[r2SCAN and r2SCAN+rVV10] Ag2GaSbSe4 in I-4, no. 82 (remark: has imaginary modes): high-frequency relative permittivity = 9.31, optical index n = 3.05, optical birefringence = 0.085, optical reflectivity at photon energies below Eg = 0.256, electronic part of the polarisability (αel) = 38.5 Å³ per formula unit, highest longitudinal-optic (LO) polar mode frequency = 244 cm^-1
[r2SCAN+rVV10 and r2SCAN] Ba3SiS5 in Pnma, no. 62: ν of the strongest IR band = 549 cm^-1, IR intensity of the most intense mode = 665 km/mol, sum of IR intensities = 3479 km/mol, highest longitudinal-optic (LO) polar mode frequency = 577 cm^-1
[r²SCAN] TlCuAsO4 in C2/c, no. 15: first moment of the normalized thallium partial phonon density of states = 49 cm^-1, first moment of the normalized copper partial phonon density of states = 215 cm^-1, first moment of the normalized arsenic partial phonon density of states = 317 cm^-1, first moment of the normalized oxygen partial phonon density of states = 447 cm^-1
[r²SCAN] K2TiSi3O9 in R3 (remark: without LO-TO splitting): ω_max(Γ) = 1119 cm^-1
[r2SCAN+U] Ga2CrSbO8 in Cmmm, no. 65, at 600 kelvin: single-grain lattice thermal conductivity κl (a axis, 100 nm grain) = 5.5 W/(m·K), lattice thermal conductivity κL of an individual 100 nm crystallite along the b axis = 3.5 W/(m·K), lattice thermal conductivity along the c axis within a single 100 nm grain = 5.8 W/(m·K)
[r²SCAN] Cd2Si2AsP3 in C2: maximum thickness-shear electromechanical coupling coefficient k² = 0.5 %, largest effective e31 of a substrate-clamped film = 0.18 C m⁻², (e31,f²/ε)_max = 0.3 GPa
[HSE06+SOC] K2UGeO6 in P42/m, no. 84, conduction electrons (remark: The electrons are so heavy that they may hop rather than move in bands, which the calculation assumes): largest ratio of power factor to scattering time at 300 K = 0.25 ×10¹⁰ W/(m K² s), largest ratio of power factor to scattering time at 600 K = 0.18 ×10¹⁰ W/(m K² s), largest ratio of power factor to scattering time at 900 K = 0.21 ×10¹⁰ W/(m K² s)
[r2SCAN+rVV10] o-silicon diphosphide in Pnma, no. 62: ΔHf = -0.15 eV/atom
[r²SCAN] ZnGeAsP in Cc: stiffness coefficient c11 = 150 GPa, stiffness coefficient c12 = 25.8 GPa, stiffness coefficient c13 = 54.9 GPa, stiffness coefficient c22 = 150 GPa, stiffness coefficient c23 = 55.0 GPa, stiffness coefficient c33 = 122 GPa
[r2SCAN+SOC] CsGaHP3O10 in C2, no. 5, mobile holes (h⁺) (remark: The holes are so heavy that they may hop rather than move in bands, which the calculation assumes): largest ratio of power factor to scattering time at 300 K = 9.7 ×10¹⁰ W/(m K² s), largest ratio of power factor to scattering time at 600 K = 9.7 ×10¹⁰ W/(m K² s), largest ratio of power factor to scattering time at 900 K = 11 ×10¹⁰ W/(m K² s)
[r²SCAN] hexagonal YGaO3 in P63cm, no. 185: high-frequency relative permittivity = 3.90, ionic part of the relative permittivity = 8.45, optical index n = 1.98, optical birefringence = 0.004, optical reflectivity at photon energies below Eg = 0.108, electronic part of the polarisability (αel) = 7.22 Å³ per formula unit
[PBEsol+SOC] orthorhombic ditungsten carbide: ρ (I ∥ a) at 300 K = 35 μΩ·cm, ρb(300 K) = 53 μΩ·cm, electrical resistivity along the c axis at 300 K = 37 μΩ·cm; vs experiment: resistivity 76 μΩ cm (orthorhombic)